| formula | symmetry | functional | remark | result |
|---|---|---|---|---|
| Ge2TeSe4S2 | C2, #5 | LAK | - | theoretical band gap 0.15 eV |
| HfRb2Br6 | Fm-3m, #225 | mBEEF | doubtful | hole mass (harmonic mean over directions) 1.479 m_e |